We ran ωB97M-V//ωB97X-D3(BJ) on the reaction CFBr2(g) → CBr2(g) + F(g) (remark: not checked against measurements) and found that its energy required to break the bond at T = 0 K is 4.24 eV. We ran r2SCAN-D4//ωB97X-D3(BJ) on bond scission in a free CF3OO molecule to form CF3 and O2 (parent molecule: trifluoromethylperoxyl radical) (remark: not checked against measurements) and found that its energy required to break the bond at T = 0 K is 1.42 eV. We ran CCSD(T)//ωB97X-D3(BJ) on the reaction SiF2(NH3)(g) → SiF(NH3)(g) + F(g) (remark: not checked against measurements) and found that its energy required to break the bond at T = 0 K is 6.51 eV. We ran CCSD(T)//ωB97X-D3(BJ) on the gas-phase dissociation GeFBr3 → GeFBr2 + Br (remark: not checked against measurements) and found that its energy required to break the bond at T = 0 K is 3.20 eV. We ran ωB97M-V//ωB97X-D3(BJ) on the reaction SOI2(g) → SI2(g) + O(g) (remark: not checked against measurements) and found that its energy required to break the bond at T = 0 K is 3.75 eV. We ran ωB97M-V//ωB97X-D3(BJ) on the reaction SO2Cl2(g) → SOCl2(g) + O(g) (remark: not checked against measurements) and found that its energy required to break the bond at T = 0 K is 3.96 eV. When the gas-phase dissociation WCp2H → WCpH + Cp is calculated with r2SCAN-D4//ωB97X-D3(BJ) (remark: not checked against measurements), the energy required to break the bond at T = 0 K is 5.24 eV. When the gas-phase dissociation ZrCl3(NMe2) → ZrCl3 + NMe2 is calculated with ωB97M-V//ωB97X-D3(BJ) (remark: not checked against measurements), the energy required to break the bond at T = 0 K is 3.82 eV. We ran B2GP-PLYP-D3(BJ)//ωB97X-D3(BJ) on the gas-phase dissociation Sn(CH2SiMe3)Cl3 → Sn(CH2SiMe3)Cl2 + Cl (remark: not checked against measurements) and found that its energy required to break the bond at T = 0 K is 3.71 eV. When the reaction SbBr2(NH2)(g) → SbBr(NH2)(g) + Br(g) is calculated with PBE0-D3(BJ)//ωB97X-D3(BJ) (remark: not checked against measurements), the energy required to break the bond at T = 0 K is 2.90 eV. When bond scission in a free B(SH) molecule yielding B and SH is calculated with r2SCAN-D4//ωB97X-D3(BJ) (remark: not checked against measurements), the energy required to break the bond at T = 0 K is 4.07 eV. When the gas-phase dissociation SnCpCl3 → SnCl3 + Cp is calculated with r2SCAN-D4//ωB97X-D3(BJ) (remark: not checked against measurements), the energy required to break the bond at T = 0 K is 1.98 eV. When the gas-phase dissociation SnHEt2 → SnEt2 + H is calculated with B2GP-PLYP-D3(BJ)//ωB97X-D3(BJ) (remark: not checked against measurements), the energy required to break the bond at T = 0 K is 1.88 eV. When the gas-phase dissociation AlMe2(dmp) → AlMe2 + dmp (dmp: 3-dimethylaminopropyl) is calculated with r2SCAN-D4//ωB97X-D3(BJ) (remark: not checked against measurements), the energy required to break the bond at T = 0 K is 4.07 eV. We ran PBE0-D3(BJ)//ωB97X-D3(BJ) on the gas-phase dissociation GeFBr2 → GeBr2 + F (remark: not checked against measurements) and found that its energy required to break the bond at T = 0 K is 3.23 eV. When the reaction GeClI(g) → GeCl(g) + I(g) is calculated with ωB97M-V//ωB97X-D3(BJ) (remark: not checked against measurements), the energy required to break the bond at T = 0 K is 2.65 eV. When the gas-phase dissociation Ga(NEt2)2 → Ga(NEt2) + NEt2 is calculated with PBE0-D3(BJ)//ωB97X-D3(BJ) (remark: not checked against measurements), the energy required to break the bond at T = 0 K is 0.98 eV. We ran ωB97M-V//ωB97X-D3(BJ) on the reaction CF2ClI(g) → CF2Cl(g) + I(g) (remark: not checked against measurements) and found that its energy required to break the bond at T = 0 K is 2.04 eV. When the reaction TaI3(g) → TaI2(g) + I(g) is calculated with PBE0-D3(BJ)//ωB97X-D3(BJ) (remark: not checked against measurements; a ground state's spin is unsure), the energy required to break the bond at T = 0 K is 3.39 eV. When the gas-phase dissociation SiMe3(OH) → SiMe3 + OH is calculated with B2GP-PLYP-D3(BJ)//ωB97X-D3(BJ) (remark: not checked against measurements), the energy required to break the bond at T = 0 K is 5.55 eV. We ran CCSD(T)//ωB97X-D3(BJ) on the gas-phase dissociation iPrNH2 → iPr + NH2 (parent molecule: isopropylamine) (remark: not checked against measurements) and found that its energy required to break the bond at T = 0 K is 3.60 eV. When the reaction SOBr2(g) → SBr2(g) + O(g) is calculated with ωB97M-V//ωB97X-D3(BJ) (remark: not checked against measurements), the energy required to break the bond at T = 0 K is 4.13 eV. We ran B2GP-PLYP-D3(BJ)//ωB97X-D3(BJ) on the gas-phase dissociation Ni(CO)2(CNMe) → Ni(CO)2 + CNMe (CNMe: methyl isocyanide) (remark: not checked against measurements) and found that its energy required to break the bond at T = 0 K is 1.94 eV. We ran CCSD(T)//ωB97X-D3(BJ) on the reaction SO(OH)(g) → S(OH)(g) + O(g) (remark: not checked against measurements) and found that its energy required to break the bond at T = 0 K is 4.87 eV.